Calculated properties

When Mo replacing Hf in monoclinic HfO$_{2}$ in P2$_{1}$/c (total spin moment of 2 μB in the 0 charge state and 3 μB in the -1 charge state) is calculated with HSE06 + one-dimensional multiphonon theory (remark: from an extrapolated curve; such values missed their lab check badly, and real capture can be far faster), the direct multiphonon electron capture cross-section at 300 K, charge state 0 is 7.3e-16 cm², the direct multiphonon electron capture cross-section at 150 K, charge state 0 is 9.6e-16 cm², the direct multiphonon electron capture cross-section at 450 K, charge state 0 is 6.1e-16 cm², the nonradiative electron capture coefficient at 300 K, direct multiphonon emission, for a center initially in charge state 0 is 6.8e-09 cm³/s and the local Arrhenius activation energy of the electron-capture cross-section σ$_{n}$ at about 300 K, trap charge 0 before capture is -0.01 eV.

We ran HISS + one-dimensional multiphonon theory with HSE06 coupling on a pair made of Mg replacing Zn and a vacant O site in InGaZnO$_{4}$ in P2/m (cation-ordered structure, O site coordinated by 3 In + 1 Zn (mean distance 2.12 Å), total magnetic moment 0 μB for q = +2 and 1 μB for q = +1) (remark: one charge is never the lowest (negative U); the pair isn't bound at some charges; from an extrapolated curve; near or past the s-wave limit, so it only shows fast capture; such values missed their lab check badly, and real capture can be far faster) and found that its direct multiphonon electron capture cross-section at 300 K, charge state +2 is 3.1e-12 cm².

When an interstitial Ta atom in Si (total spin moment of 2 μB in the +1 charge state and 1 μB in the 0 charge state) is calculated with DD-r2SCAN + one-dimensional multiphonon theory with HSE06 coupling (remark: the spin is unsure; from an extrapolated curve; other routes probably dominate; such values missed their lab check badly, and real capture can be far faster), the direct multiphonon electron capture cross-section at 300 K, charge state +1 is 1.3e-20 cm² and the direct non-radiative multiphonon capture cross-section for holes at 300 K, defect initially in charge state 0 is 2.3e-23 cm².

When Re replacing Zr in baddeleyite (ZrO$_{2}$) (spin-polarized, total moment 2 μB at charge state -1 and 1 μB at charge state -2, not the lowest-energy structure but a metastable one at charge state -1) is calculated with HSE06 + one-dimensional multiphonon theory (remark: one charge is never the lowest (negative U); the spin is unsure; such values missed their lab check badly, and real capture can be far faster), the direct multiphonon electron capture cross-section at 300 K, charge state -1 is 1.3e-16 cm², the direct multiphonon electron capture cross-section at 150 K, charge state -1 is 2.6e-17 cm², the direct multiphonon electron capture cross-section at 450 K, charge state -1 is 2.8e-16 cm², the nonradiative electron capture coefficient at 300 K, direct multiphonon emission, for a center initially in charge state -1 is 8.9e-10 cm³/s and the local Arrhenius activation energy of the electron-capture cross-section σ$_{n}$ at about 300 K, trap charge -1 before capture is 0.05 eV.

When Au replacing Si in beta-Si$_{3}$N$_{4}$ in P6$_{3}$/m (spin-polarized, total moment 0 μB at charge state -1 and 1 μB at charge state -2, not the lowest-energy structure but a metastable one at charge state -1) is calculated with HSE06 + one-dimensional multiphonon theory (remark: a lower electronic state was found; from an extrapolated curve; other routes probably dominate; such values missed their lab check badly, and real capture can be far faster), the direct non-radiative multiphonon capture cross-section for holes at 300 K, defect initially in charge state -2 is 7e-20 cm², the direct non-radiative multiphonon capture cross-section for holes at 150 K, defect initially in charge state -2 is 4.8e-20 cm², the direct non-radiative multiphonon capture cross-section for holes at 450 K, defect initially in charge state -2 is 1.5e-19 cm², the direct multiphonon rate coefficient for hole capture at T = 300 K into the defect with initial charge q = -2 is 8.1e-13 cm³/s and the thermal activation energy of σ$_{p}$ near 300 K, hole capture by the defect in charge state -2 is 0.03 eV.

When a native N interstitial in GaN (total spin moment of 1 μB in the 0 charge state and 0 μB in the -1 charge state) is calculated with DD-r2SCAN + one-dimensional multiphonon theory with HSE06 coupling (remark: other routes probably dominate; such values missed their lab check badly, and real capture can be far faster), the direct multiphonon electron capture cross-section at 300 K, charge state 0 is 2e-19 cm².

When Ni replacing Si in 3C-SiC (total spin moment of 1 μB in the +1 charge state and 2 μB in the 0 charge state) is calculated with DD-r2SCAN + one-dimensional multiphonon theory with HSE06 coupling (remark: from an extrapolated curve; such values missed their lab check badly, and real capture can be far faster), the direct non-radiative multiphonon capture cross-section for holes at 300 K, defect initially in charge state 0 is 2.3e-16 cm².

We ran HSE06 + one-dimensional multiphonon theory on As replacing O in alpha-quartz SiO$_{2}$ (total spin moment of 1 μB in the 0 charge state and 0 μB in the -1 charge state) (remark: a lower state was found; depends on where the coupling is taken; such values missed their lab check badly, and real capture can be far faster) and found that its direct multiphonon electron capture cross-section at 300 K, charge state 0 is 5.9e-21 cm², its direct multiphonon electron capture cross-section at 150 K, charge state 0 is 3e-21 cm², its direct multiphonon electron capture cross-section at 450 K, charge state 0 is 1.7e-20 cm², its nonradiative electron capture coefficient at 300 K, direct multiphonon emission, for a center initially in charge state 0 is 9.9e-14 cm³/s and its local Arrhenius activation energy of the electron-capture cross-section σ$_{n}$ at about 300 K, trap charge 0 before capture is 0.05 eV.

We ran r2SCAN + one-dimensional multiphonon theory with HSE06 coupling on a vacant Ga site in monoclinic Ga$_{2}$O$_{3}$ (gallium site having 4 oxygen neighbours, mean distance 1.84 Å, excess of spin-up over spin-down worth 1 μB at charge -2 and 0 μB at charge -3, charge -3 relaxed to a metastable form) (remark: one charge is never the lowest (negative U); the host also self-traps holes; from an extrapolated curve; other routes probably dominate; near or past the s-wave limit, so it only shows fast capture; such values missed their lab check badly, and real capture can be far faster) and found that its direct non-radiative multiphonon capture cross-section for holes at 300 K, defect initially in charge state -3 is 1.2e-14 cm².